At the PBEsol level, LaScO3 in P21/m shows a static dielectric constant of 15.4. Experimentally, LaScO3 (Pnma) has a static permittivity of 30 (298 K).

At the MACE-MPA-0+D3(BJ) (machine-learned potential) level, TaNaSe3 in R3c, #161 shows a lowest optical phonon at the zone centre (negative if imaginary) of -34.07 cm⁻¹.

At the PBE level, MoZrN2 in P-6m2, #187 (+3% biaxial (0001) strain at constant perpendicular cell length) shows a computed band gap of 0.00 eV.

According to r2SCAN, TaK2SbO6 in P4/mmm, #123 (+1% uniaxial deformation along [110]) has an energy relative to the unstrained cell of 1.069 meV/atom and a uniaxial stress, positive in tension of 2.982 GPa.